Computed values

When Co in an interstitial position (Co(i)) in monoclinic ZrO2 (No. 14) is calculated with DD-RSH-CAM (remark: a lower state may be missing; this method missed its lab check on levels), the free-to-bound emission linewidth at 300 K (hole capture in charge state +1) is 0.67 eV.
We ran PBEsol on r²SCAN geometries on F on O's site (1.9 Å into the orthorhombic Hf0.5Zr0.5O2 from the electrode's outer plane that the polarization points away from; nearest its centre are F at 0.0 Å, Hf at 2.2 Å and W at 2.3 Å) in a stack of orthorhombic Hf0.5Zr0.5O2 capacitor with W(001) electrodes and 6.0 excess oxygen atoms per nm² (remark: atoms' shifts narrowly missed their lab check; one small model of the interface; the stack has a lower, rebuilt form) and found that its defect-induced initial-state Hf 4f core-level shift for one atom 2.2 Å from the defect center is -0.04 eV, its defect-induced initial-state W 4f core-level shift for one atom 2.3 Å from the defect center is 0.02 eV, its defect-induced initial-state Hf 4f core-level shift for one atom 2.5 Å from the defect center is 0.18 eV, its defect-induced O 1s core-level binding energy shift (initial-state approximation, mean of 2 atoms at 2.6 Å from the defect centre) is 0.12 eV, its defect-induced initial-state O 1s core-level shift for one atom 2.7 Å from the defect center is 0.07 eV and its defect-induced O 1s core-level binding energy shift (initial-state approximation, mean of 2 atoms at 2.8 Å from the defect centre) is -0.06 eV.
When boron- and gadolinium-codoped wurtzite AlN, with 16.7% and 16.7% of cation sites occupied, respectively (σ = 0, monodomain, single SQS configuration, Al32B8Gd8N48) is calculated with r²SCAN+rVV10 (remark: not checked against measurements), the piezoelectric modulus e33 is 1.61 C/m², the piezoelectric modulus e31 is -0.45 C/m², the piezoelectric modulus e15 is -0.40 C/m² and the piezoelectric modulus e31,f of a laterally clamped film is -1.09 C/m².
We ran ωB97M-V/SMD//B3LYP-D4 on the aqueous In–P oxidation reaction between H2O2 and the InCl2(H2O)–PH2 molecular cluster model of InP (3 additional explicit water molecules, 1 M etchant, stepwise oxidation) (remark: this method missed its lab check; probably too high, as this functional overestimates saddles with a long O-O bond; includes the metal's uptake of water; the metal may hold too few waters) and found that its electronic energy of the third transition state relative to the separated reactants (P-O forms, In-P breaks and O-O breaks) is 50.5 kJ/mol.
When cleavage on the (111) plane of Ag (Fm-3m) (cut between atomic planes 2.37 Å apart) is calculated with r2SCAN, the rigid decohesion energy at an opening of 1.05 Å is 1.028 J/m^2, the rigid decohesion energy at an opening of 1.4 Å is 1.295 J/m^2, the rigid decohesion energy at an opening of 1.9 Å is 1.542 J/m^2, the rigid decohesion energy at an opening of 2.6 Å is 1.722 J/m^2, the rigid decohesion energy at an opening of 3.6 Å is 1.812 J/m^2 and the decohesion energy for complete rigid separation is 1.841 J/m^2.
When the wet-etch step in which HF in water breaks the Si-O bond of the SiO2 cluster model SiF3-OSi(OH)2F (3 additional explicit water molecules, 1 M etchant, associative mechanism) is calculated with LC-ωPBE-D3(BJ)/SMD//B3LYP-D4 (remark: this method missed its lab check), the TS4 Gibbs energy ΔG referenced to the separate reactants at 25 °C (Si–O bond rupture) is 15.2 kJ mol⁻¹ and the ΔGPC relative to isolated reactants (T = 25 °C) is 8.3 kJ mol⁻¹.
We ran LC-ωPBE-D3(BJ)/SMD//B3LYP-D4 on the breaking of the Si-O bond in a cluster model of SiO2, SiF3-OSi(OH)2F, by HF with H3O⁺ participation in the aqueous phase (with 3 extra water molecules treated explicitly, 1 mol L⁻¹ preassembled etchant, via an associative pathway) (remark: this method missed its lab check) and found that its Gibbs free energy of activation ΔG‡ at 25 °C for the greatest climb from the reactants or any previously reached minimum is 48.6 kJ mol⁻¹ and its log10 k (Eyring, per bond, k in s⁻¹, 25 °C, 1 M preassociated etchant) is 4.3.
We ran r2SCAN on Sc3P (Pnma) (r2SCAN structure, axes c < a < b) and found that its ballistic-limit conductance per cross-sectional area, current crossing the (001) plane is 0.102 ×10¹⁵ S/m², its ballistic-limit conductance per cross-sectional area, current crossing the (100) plane is 0.111 ×10¹⁵ S/m², its ballistic-limit conductance per cross-sectional area, current crossing the (010) plane is 0.153 ×10¹⁵ S/m², its ballistic-limit conductance per cross-sectional area, current crossing the (110) plane is 0.130 ×10¹⁵ S/m², its ballistic-limit conductance per cross-sectional area, current crossing the (101) plane is 0.109 ×10¹⁵ S/m² and its ballistic-limit conductance per cross-sectional area, current crossing the (011) plane is 0.125 ×10¹⁵ S/m².
When an In atom (with a share of the trapped electrons; neighbours O at 2.14, 2.30 and 2.44 Å; nearest metal Zn at 3.24 Å; 3.88 Å from the defect) at interstitial H (charge -1; as a hydroxyl; nearest metals Ga at 2.3 Å, Zn at 2.5 Å, Ga at 2.7 Å, Ga at 2.8 Å and Zn at 3.0 Å) in low-density a-InGaZnO4 (ρ = 4.75 g/cm³) is calculated with r2SCAN (remark: a learned potential made the glass; it may ionize in a larger cell; metals trap two of the electrons, and in HSE06 such forms are almost never as stable as charge +1; includes a lasting rearrangement of the glass), the additional s electron count in the atom's sphere compared with its defect-free value is 0.34.
We ran transition-state theory on PBE0-D3(BJ) on the gas-phase reaction S(OtBu)2 → S(OH)(OtBu) + Me2C=CH2 (remark: not checked against measurements) and found that its log10 of the first-order rate coefficient at the high-pressure limit, in s⁻¹, at 200 °C is -7.6, its log10 of the first-order rate coefficient at the high-pressure limit, in s⁻¹, at 300 °C is -3.8 and its log10 of the first-order rate coefficient at the high-pressure limit, in s⁻¹, at 400 °C is -1.1.
We ran transition-state theory on HSE06-D3(BJ)//r²SCAN+rVV10 on the reaction O-H* + WF6 → O-WF5* + HF (first ligand exchange) on Ge(100)-(2×1), with one OH and one H on each dimer, and every OH on the same side of the row (1.28 nm² cell) (remark: r2SCAN+rVV10 missed its lab check on barriers) and found that its log₁₀ of the first-order rate constant for reaction from the adsorbed state, in s⁻¹, at 300 °C is 6.9 and its log₁₀ of the first-order rate constant for reaction from the adsorbed state, in s⁻¹, at 400 °C is 7.8.
When Ca in an interstitial position (Ca(i)) in diamond cubic Si (No. 227) (charge +1, spin 1/2, about C3v symmetry, nucleus: Si with 4 Si at 2.34 to 2.49 Å and 1 Ca at 2.81 Å, 2.81 Å from the atom with the most spin, mean of 3 alike) is calculated with r²SCAN on HSE06 geometries (remark: probably depends on the cell's size; the isotropic part lacks core polarization), the Fermi-contact hyperfine coupling a for silicon-29 is 2.24 MHz and the b(²⁹Si) (A∥ = a + 2b) is -1.33 MHz.
When the etch step (*N)3SiF + HF(g) + H2O(g) → (*N)2SiF2 + *NH + H2O(g) (HF breaking the Si-N back bond, with H2O as the proton's relay) on a-Si3N4 (4.3 F nm⁻², 4.3 NH nm⁻²) (site: Si, initial bonds: F 1.58 Å, N 1.73 Å, N 1.77 Å, N 1.80 Å, bond broken: 1.77 Å, cell area: 1.16 nm²) is calculated with HSE06-D3(BJ)//r²SCAN+rVV10 (remark: one patch of a glass that a learned potential made; one site of one small amorphous model; the surface is metastable, as it has a lower form), the calculated electronic band gap of the thin slab prior to the step, with surface states included is 4.97 eV, the slab HOMO energy vs. vacuum before the reaction step is -6.93 eV, the position of the slab's lowest empty level prior to reaction, with the vacuum level set to zero is -1.96 eV and the calculated electronic band gap of the thin slab in the transition structure, with surface states included is 5.03 eV.
We ran optB88-vdW//rev-vdW-DF2 on the reaction C2H5* → CH3CH* + H* on Al-terminated Al3Ta(110) (remark: not checked against measurements) and found that its reaction energy with each species adsorbed separately is 0.58 eV.
We ran r²SCAN+rVV10 on wurtzite AlN with O on 6.25% of the anion sites and compensating vacancies on 2.08% of the cation sites (stress-free, Al47N45O3 cell, single domain) and found that its clamped-ion e33 is -0.42 C/m², its internal-strain part of the piezoelectric stress constant e33 is 1.89 C/m² and its clamped-ion component C33 of the elastic tensor is 460 GPa.
When the gas-phase dissociative ionization e⁻ + TiF2(NMe2)2 → TiF2(NMe2)⁺ + NMe2 + 2 e⁻ is calculated with PBE0-D3(BJ)//ωB97X-D3(BJ) (remark: not checked against measurements), the thermodynamic threshold energy at 0 K is 10.52 eV.